Simulation summary

| crystal | symmetry | theory | hole mass along the b-axis [m₀] | hole mass parallel to the c-axis [m₀] | hole effective mass along a [m₀] |
|---|---|---|---|---|---|
| orthorhombic CrPdAgO4 | Imma | r²SCAN+U | 4.4 | 4.6 | 11 |